Al-doped ferroelectric orthorhombic ZrO2 (Pca2_1, 12.5% of cation sites) with charge-compensating vacancies on 3.12% of the O sites and the dopants successively filling adjacent cation planes perpendicular to the a axis, Zr28Al4O62 supercell, zero stress | r2SCAN+rVV10 (remark: the polar phase is strongly distorted) | Q_Bader(Zr), mean 2.69 e